DFT results

At the r2SCAN+rVV10 level, a film of CuSbS2 (001) on Sr3Ti2O7 (001) shows a W_sep of 0.586 J/m², a d_min (film–substrate) of 1.94 Å and an interfacial dipole of 1.53 eV.

According to r2SCAN+rVV10, a film of FeS2 (100) on BaSe3 (001) has a W_sep of 0.768 J/m², a d_min (film–substrate) of 2.35 Å and an interfacial dipole of 0.0848 eV.

According to r2SCAN+rVV10, Cmcm YSi(010) on F-43m BN(110) (remark: this method failed a lab check: work of separation) has a W_sep of 1.22 J/m².

According to r2SCAN+rVV10, a film of Bi2O3 (010) on Bi2Te2Se (0001) has a W_sep of 0.261 J/m², a d_min (film–substrate) of 3.16 Å and an interfacial dipole of -0.0927 eV.